DFT results

| Crystal | Symmetry | System | Functional | Remark | Result |
|---|---|---|---|---|---|
| ReNb3Se8 | Cm | isolated sheet, 1L nanosheet | rVV10 | - | electron affinity χ 5.42 eV |
| wurtzite-stannite copper zinc germanium sulfide | - | calcium atom occupying a copper lattice site (CaCu), 1/8 substitution | GGA-PBEsol | - | substitutional energy -1.57 eV |
| AlPtLa2(11-20) surface | R3m | 6.8-Å-thick slab | GGA-PBEsol | - | specific surface energy 1.18 J m⁻² |
| WRuO5(100) surface | Pmma | 3.8-Å-thick slab | HSE03 | - | computed VBM–CBM gap 0.00 eV |
| SbSe | P-3m1 | chlorine atom occupying a selenium lattice site (ClSe) (site 3 of 3), 1/24 substitution | LDA | doubtful: it includes the strain energy of another functional's geometry | substitutional energy -0.23 eV |
| GaFe3 | Pm-3n | cadmium atom occupying a gallium lattice site (CdGa), 1/8 substitution | PBEsol+DMFT | - | largest local d moment surviving at long times in the paramagnet 1.615 μB; largest unscreened (instantaneous) d-shell local moment 2.261 μB |
| Pb5SSe2Te2 | C2/m | - | optPBE-vdW | doubtful: it includes the strain energy of another functional's geometry | E_form -0.54 eV per atom |
| Zn2IrMg | I-4m2 | cadmium atom occupying a magnesium lattice site (CdMg), 1/9 substitution | vdW-DF2 | - | electronic density of states near the Fermi level (within about 0.4 eV) 0.415 states/eV per atom |
| Ca2Ni4InSb3 | P-4m2 | neutral Ni vacancy (site 1 of 3), 30-atom cell | GGA-PBEsol | - | electronic density of states near the Fermi level (within about 0.4 eV) 0.558 states/eV per atom |
| Ba4SbI5 | C2/m | - | optPBE-vdW | - | m_e* 0.49 m₀ |
| Sn2AuPd3Sb6(0001) surface | R-3 | 3.8-Å-thick slab | r²SCAN | - | specific surface energy 0.43 J m⁻² |
| Mn2CaNP(100) surface | Cmcm | 5.3-Å-thick slab | HSE06 | doubtful: it includes the strain energy of another functional's geometry | specific surface energy 1.07 J m⁻² |